α-cristobalite SiO2(101) with a single-silanol density of 4.9 nm⁻², band of the O-H stretch of OH bonded to Ru (one mode per cell) at the reacting site after the step O-Ru(C5H5)* + H2O → O-Ru(OH)* + CpH (earlier: RuCp2 binds at O-H and loses Cp as CpH), cell area 1.6 nm²; PBEsol (remark: such values missed their lab check in r2SCAN+rVV10; the product may have lower forms); harmonic wavenumber: 3615 cm-1
hydroxylated α-Al2O3(0001) surface with 15.3 bridging OH groups per nm², band of the bend of OH bonded to two Al (the 2nd highest in wavenumber of 3 such; 2 modes per cell) at the reacting site before the step O-H* + Si(nPr)Cl3 → O-Si(nPr)Cl2* + HCl, cell area 1.4 nm²; PBEsol (remark: such values missed their lab check in r2SCAN+rVV10; less sure, as it couples to atoms that were held); harmonic wavenumber (intensity-weighted mean): 778 cm-1
bixbyite In2O3 [Ia-3, no. 206], F at an interstitial site, charge -1, C3 symmetry, local vibrational mode: the highest of 2, mostly of atoms other than the defect's F, 2-fold degenerate; HSE06 at r²SCAN's lattice (remark: its lab check passed, but had no case like this; may lie within the host's longitudinal optical band); harmonic wavenumber (80-site cell, one k-point): 671 cm-1
bare molybdenum (110) substrate, band of the C-H stretch of CH3 bonded to C (the lower in wavenumber of 2 such; one mode per cell) at the reacting site before the step Et* → CH2=CH2* + H* (earlier: Et is adsorbed alone), cell area 1.1 nm²; rev-vdW-DF2 (remark: such values missed their lab check in r2SCAN+rVV10); harmonic wavenumber: 2275 cm-1
periclase (MgO), defect pair of Mg-site Ti and Mg-site B, charge +3, Cs symmetry, local vibrational mode: the 3rd highest of 4, mostly of atoms other than the defect's B; PBEsol at r²SCAN's lattice (remark: its lab check passed, but had no case like this); harmonic wavenumber: 845 cm-1
bare W(110), band of the C-C stretch of CH3 bonded to C (mixed with the rock of CH3 bonded to C; skeletal bend at S bonded to C and three W; one mode per cell) at the reacting site after the step EtSH → SEt* + H* (EtSH dissociates at a bond to H), 1.1 nm² cell; PBEsol (remark: such values missed their lab check in r2SCAN+rVV10; the product may have lower forms); harmonic wavenumber: 1044 cm-1
bare rhodium (111) substrate, band of the symmetric Rh-N stretch of N bonded to two C and two Rh (mixed with the motion of the slab's own bonds; one mode per cell) at the reacting site before the step NMe2* + H* → HNMe2 (earlier: HNMe2 dissociates at a bond to H), cell area 1.0 nm²; r²SCAN+rVV10 (remark: such values missed their lab check in r2SCAN+rVV10); harmonic wavenumber: 319 cm-1; harmonic wavenumber with D in place of H: 295 cm-1
Ru(0001) covered by a quarter monolayer of hcp-hollow O in a (2×2) structure, band of the umbrella of CH3 bonded to C (mixed with the scissor of CH2 bonded to C and two Ru; 2 modes per cell) at the reacting site after the step ZnEt2 → ZnEt* + Et*, cell area 1.0 nm²; rev-vdW-DF2 (remark: such values missed their lab check in r2SCAN+rVV10; the product may have lower forms); harmonic wavenumber (intensity-weighted mean): 1361 cm-1
wurtzite AlN [P6_3mc, no. 186], defect pair of the N self-interstitial and Al-site Ge, charge 0, Cs symmetry, local vibrational mode: the only one, an asymmetric N-N-Ge stretch; r2SCAN; harmonic wavenumber: 1142 cm-1; harmonic wavenumber (¹⁵N in place of ¹⁴N at the defect's N): 1119 cm-1; harmonic wavenumber (¹⁵N in place of ¹⁴N at an N 1.48 Å from the defect's N): 1129 cm-1
NH2/NH-terminated β-Si3N4(0001) (6.0 NH2 nm⁻², 6.0 NH nm⁻²), band of the Si-N stretch of NH2 bonded to Si (mixed with the motion of the slab's own bonds; rock of NH2 bonded to Si; 5 modes per cell) at the reacting site after the step N-H* + HfI4 → N-HfI3* + HI, cell area 1.5 nm²; rev-vdW-DF2 (remark: such values missed their lab check in r2SCAN+rVV10; the product may have lower forms); harmonic wavenumber (intensity-weighted mean): 834 cm-1
monoclinic ZrO2 [P21/c], C on O's site next to Ti on Zr's site, charge +4, at a 3-fold site of O, C1 symmetry, local vibrational mode: the 2nd highest of 2, mainly a stretch of O-C; r2SCAN (remark: its lab check passed, but had no case like this; the structure may be metastable in r2SCAN); harmonic wavenumber: 1299 cm-1; harmonic wavenumber (¹³C in place of ¹²C at the defect's C): 1266 cm-1; harmonic wavenumber (¹⁸O in place of ¹⁶O at an O 1.30 Å from the defect's C): 1274 cm-1
molybdenite (MoS2) [P6_3/mmc, no. 194], defect pair of Mo-site W and S-site C, 2H polytype, at the measured lattice, charge 0, Cs symmetry, local vibrational mode: the highest of 3, mainly a stretch of W-C; r2SCAN; harmonic wavenumber: 651 cm-1; harmonic wavenumber (¹³C in place of ¹²C at the defect's C): 626 cm-1
rutile GeO2, defect pair of O-site N and Ge-site Ga, charge +4, C1 symmetry, local vibrational mode: the highest of 2 found about its light atoms, mainly a stretch of O-N; PBEsol at r²SCAN's lattice (remark: its lab check passed, but had no case like this); harmonic wavenumber: 1240 cm-1
clean GaN(10-10) slab, band of the antisymmetric C-H stretch of CH3 bonded to Si (the highest in wavenumber of 3 such; 2 modes per cell) at the reacting site after the step SiMe3(NMe2) → SiMe3* + NMe2*, cell area 1.0 nm²; PBEsol (remark: the product may have lower forms); harmonic wavenumber (intensity-weighted mean): 3070 cm-1
amorphous InGaZnO4 with 6.9 OH per nm², band of the umbrella of CH3 bonded to Al (one mode per cell) at the reacting site after the step O-H* + O-AlMe2* → (O)2AlMe* + CH4 (earlier: AlMe3 monomer binds at O-H and loses Me as CH4), 1.2 nm² cell; PBEsol (remark: such values missed their lab check in r2SCAN+rVV10; one small patch, and a learned potential made the glass; another conformer than in r2SCAN+rVV10; the product may have lower forms); harmonic wavenumber: 1159 cm-1
otherwise H-covered Si(110), band of the bend of SiH bonded to three Si (4 modes per cell) beside the reacting site before the step Si2H6(g) → SiH3* + SiH3* (at two bonded surface atoms (bare Ge and bare Ge)), 1.3 nm² cell; PBEsol; harmonic wavenumber (intensity-weighted mean): 590 cm-1
HfZrO4 [Pc], Al on Hf's site next to C on O's site, polar orthorhombic phase, Hf and Zr in alternate (001) planes, charge +3, at a 3-fold site of O, C1 symmetry, local vibrational mode: the 3rd highest of 3; HSE06 at r²SCAN's lattice (remark: its lab check passed, but had no case like this; may lie within the host's longitudinal optical band); harmonic wavenumber: 824 cm-1
iridium(111) carrying a quarter monolayer of oxygen in fcc hollows, (2×2), band of the rock of CH2 bonded to C and Ir (mixed with the skeletal bend at C bonded to three C and Ru; one mode per cell) at the reacting site after the step Ru(EtCp)2 → C14H17Ru* + H* (Ru(EtCp)2 dissociates at a C-H bond of an ethyl's CH3), cell area 1.0 nm²; rev-vdW-DF2 (remark: such values missed their lab check in r2SCAN+rVV10; the product may have lower forms); harmonic wavenumber: 635 cm-1
hydroxylated m-HfO2(-111) with 2.3 terminal and 2.3 bridging OH groups per nm², band of the W-O stretch of O bonded to three Hf and W (mixed with the symmetric Hf-O stretch of O bonded to three Hf and W; one mode per cell) at the reacting site after the step O-H* + WF6 → O-WF5* + HF, cell area 1.3 nm²; r²SCAN+rVV10 (remark: such values missed their lab check in r2SCAN+rVV10; other bonds also changed, which the equation doesn't show; the product may have lower forms); harmonic wavenumber: 621 cm-1; harmonic wavenumber with D in place of H: 621 cm-1
CuAu-I ordered In0.5Ga0.5As [P-4m2, no. 115], defect pair of As-site C and As-site C, In and Ga in alternate (001) planes (the real alloy is mostly random), charge +2, C1 symmetry, local vibrational mode: the 2nd highest of 4 found about its light atoms; RPBE at r²SCAN's lattice; harmonic wavenumber (64-site cell, one k-point): 407 cm-1
cubic BAs, defect pair of H at an interstitial site and As-site Si, charge 0, Cs symmetry, local vibrational mode: the 3rd highest of 9; HSE06 at r²SCAN's lattice; harmonic wavenumber (64-site cell, one k-point): 800 cm-1
4H-SiC, defect pair of Si-site P and C-site Cl, 4H polytype, charge 0, Cs symmetry, local vibrational mode: the 3rd highest of 3, mostly of atoms other than the defect's P, in a phonon gap; PBEsol at r²SCAN's lattice (remark: its lab check passed, but had no case like this); harmonic wavenumber: 663 cm-1
cubic InP [F-43m, no. 216], defect pair of a P antisite on the In site and P-site C, charge +1, C3v symmetry, local vibrational mode: the highest of 8 found about its light atoms, mainly a stretch of P-C; PBEsol at r²SCAN's lattice (remark: further local modes may be missing); harmonic wavenumber (64-site cell, one k-point): 654 cm-1
(2×1) reconstruction of clean Ge(001), band of the umbrella of CH3 bonded to Si (one mode per cell) at the reacting site after the step SiH3CH3(g) → SiH2CH3* + H* (at the two atoms of one dimer (bare Ge and bare Ge)), cell area 2.6 nm²; rev-vdW-DF2 (remark: the product may have lower forms); harmonic wavenumber: 1229 cm-1